Computed values

- stannite Cu₂HgSnSe₄ (I4̄2m), vanadium at the Sn position, 1 in 5: DFT-r2SCAN substitution energy -0.64 eV
- W2N3 (P63/mmc), F substituting for N (3-fold site), 1 in 24: mBEEF density of states N(E) averaged over approximately EF ± 0.4 eV 0.326 states/eV per atom
- RbNa₂SbO₄ (I4̄2m): DFT-r2SCAN calculated bandgap energy 3.35 eV
- EuCuOSe (P4/nmm): PET-OMat-S (machine-learned potential) volume 18.1 Å^3/atom
- rhombohedral NdOF (R3̄m), (0001)-oriented surface, 6.5 Å film: r2SCAN+SOC magnetic moment per atom 1.00 Bohr magnetons per atom
- WAlN2 (P3m1): DFT-HSE06 density of states N(E) averaged over approximately EF ± 0.2 eV 0.168 states/eV per atom
- TiMnGe (Ima2), Hf substituting for Ti (11-fold site), 1 in 12: DFT (LDA) (remark: doubtful: it includes the strain energy of another functional's geometry) substitution energy 0.10 eV
- VNi₂Te₃ (P2₁/m), neutral Te antisite on the Ni site (Te_Ni) (8-fold site), 24-atom cell: DFT (LDA) density of states N(E) averaged over approximately EF ± 0.4 eV 0.684 states/eV per atom
- Mg₄ScSe₅ (I4/mmm), (1 0 0)-oriented surface, 7.7 Å film: DFT-r2SCAN ⟨dNN⟩ 2.606 Å, slab thickness between the outermost nuclei 6.162 Å, smallest interatomic separation 2.560 Å
- Sc₄Pd₂CuGa (R3̄m): BEEF-vdW density of states N(E) averaged over approximately EF ± 0.4 eV 0.763 states/eV per atom
- CoNi₃Al₂ (P4mm), Ga at the Al position (GaAl) (next to 4 Co and 4 Ni), 1 in 8: DFT-PBEsol lattice constant a 2.795 Å, cell parameter along the c axis 8.596 Å, ⟨dNN⟩ (dopant site, 8-fold coordination) 2.432 Å, ΔV/V (per-atom volumes) 0.093 %
- Cu₂HgSnTe₄ (I4̄2m), Cr at the Sn position (CrSn), 1 in 4: DFT-r2SCAN lattice constant a 6.232 Å, cell parameter along the c axis 12.26 Å, ⟨dNN⟩ (dopant site, 4-fold coordination) 2.638 Å, ΔV/V (per-atom volumes) -1.750 %